{"formula": "CaNi2TeO6", "sg": "R3", "xc": "r²SCAN+U", "elastic constant (C11) [GPa]": 257, "elastic constant (C12) [GPa]": 125, "elastic constant (C13) [GPa]": 96.8, "elastic constant (C33) [GPa]": 236, "elastic constant (C44) [GPa]": 74.5, "elastic constant (C14) [GPa]": -2.3}
{"formula": "rhombohedral Sc8CTe4Se3", "sg": "#166", "xc": "r2SCAN meta-GGA", "colour CIELAB (L*)": 58, "colour CIELAB (a*)": 8, "colour CIELAB (b*)": -1, "colour CIELAB (C*)": 8}
{"formula": "orthorhombic La6ZnSb15", "sg": "#44", "xc": "r²SCAN+rVV10", "states at the Fermi level per eV per atom of its element (La 5d)": 0.12, "states at the Fermi level per eV per atom of its element (La 4f)": 0.053, "states at the Fermi level per eV per atom of its element (Zn 3d)": 0.006, "states at the Fermi level per eV per atom of its element (Sb 5s)": 0.038, "states at the Fermi level per eV per atom of its element (Sb 5p)": 0.27}
{"formula": "tetragonal Sc2ZrRu5Si2", "sg": "#127", "xc": "r2SCAN meta-GGA", "absorption of a small sphere in water (400 to 700 nm) [μm²/μm³]": 9.5, "absorption of a small sphere in water (700 to 1350 nm) [μm²/μm³]": 5.8}
{"formula": "tetragonal YScSb", "sg": "#129", "xc": "r2SCAN meta-GGA", "nearest neighbours (Sc–Sb) [Å]": 3.07, "nearest neighbours (Y–Sb) [Å]": 3.15}
{"formula": "monoclinic Na2HfSeS2", "sg": "#12", "xc": "r²SCAN shifted to the HSE06 gap", "onset of direct absorption at 1 per μm [eV]": 3.26, "theoretical onset above band gap [eV]": 0.42, "onset of direct absorption at 10 per μm [eV]": 3.36, "direct absorption at 589 nm [per μm]": 0.00, "efficiency of an ideal solar cell 0.5 μm thick by direct absorption [%]": 2.2}
{"formula": "tetragonal TiMnFe2", "sg": "#123", "xc": "r2SCAN meta-GGA", "mean Bader basin volume (Ti) [Å³]": 10.1, "mean Bader basin volume (Mn) [Å³]": 13.0, "mean Bader basin volume (Fe) [Å³]": 14.8}
{"formula": "CrV2O6", "sg": "C2", "xc": "r²SCAN+U", "mean Bader basin volume (Cr) [Å³]": 7.8, "mean Bader basin volume (V) [Å³]": 7.7, "mean Bader basin volume (O) [Å³]": 15.1}
{"formula": "monoclinic Zr4MnNiAs2", "sg": "#6", "xc": "r2SCAN meta-GGA", "electrons per atom (filled shells, As 4s)": 1.5, "band centre from the Fermi level (filled shells, As 4s) [eV]": -12.00, "electrons per atom (filled shells, As 4p)": 3.8, "band centre from the Fermi level (filled shells, As 4p) [eV]": -4.14}
{"formula": "tetragonal SrMg8Ag4", "sg": "#139", "xc": "r2SCAN meta-GGA", "states at the Fermi level [per eV per atom]": 0.48}
{"formula": "monoclinic C10H18O7", "sg": "#4", "xc": "r²SCAN+rVV10", "theoretical least direct gap [eV]": 5.36}
{"formula": "monoclinic Rb3K2AgBr6", "sg": "#12", "xc": "r2SCAN meta-GGA", "r2SCAN gap without the coupling [eV]": 3.57}
{"formula": "monoclinic Ti2GaAl6", "sg": "#12", "xc": "r2SCAN meta-GGA", "theoretical band gap [eV]": 0.00}
{"formula": "triclinic Fe2Ti3Sn(PO4)6", "sg": "#1", "xc": "r²SCAN+U", "nearest neighbours (P–O) [Å]": 1.50, "nearest neighbours (Ti–O) [Å]": 1.89, "nearest neighbours (Sn–O) [Å]": 1.99, "nearest neighbours (Fe–O) [Å]": 2.11}
{"formula": "trigonal AgIrSbO6", "sg": "#163", "xc": "r2SCAN meta-GGA", "sizes of spin moments (with spin-orbit coupling, Ir) [μB]": 0.71}
{"formula": "tetragonal Y5ZnGa2", "sg": "#140", "xc": "r2SCAN meta-GGA", "unscreened plasma energy of free electrons [eV]": 1.80, "least unscreened plasma energy over polarisations [eV]": 1.23, "lowest plasmon [eV]": 13.10, "plasmonic quality −ε1/ε2 at 633 nm": 0.81, "sunlight absorbed by an opaque piece [%]": 43, "daylight through a 10 nm film [%]": 48}